Calculated properties

According to r²SCAN, a Zn atom (bonded to 4 O; 2.56 Å from the defect) at interstitial H (charge +1; as a hydroxyl; nearest metals Zn at 2.3 Å, Zn at 2.6 Å, Zn at 2.6 Å, Zn at 2.7 Å and Ga at 2.8 Å) in a-InGaZnO₄ (remark: such values missed their lab check; a learned potential made the glass) has a quadrupole coupling C_Q of ⁶⁷Zn of 26.9 MHz and a field-gradient asymmetry η of 0.19.
At the LAK on r2SCAN geometries level, a Zn atom (bonded to 4 O; 3.69 Å from the defect) at an O vacancy holding one H (charge -1; as H on metal; the missing O was bonded to 1 In, 2 Ga and 1 Zn; nearest metals Ga at 1.7 Å, Ga at 1.7 Å, Zn at 1.9 Å, In at 2.6 Å and Ga at 3.2 Å) in amorphous oxide with a metal composition of In:Ga:Zn = 1:3:6 (remark: such values missed their lab check; a learned potential made the glass; metals trap two of the electrons, and in HSE06 such forms are almost never as stable as charge +1) shows a quadrupole coupling C_Q of ⁶⁷Zn of 20.5 MHz.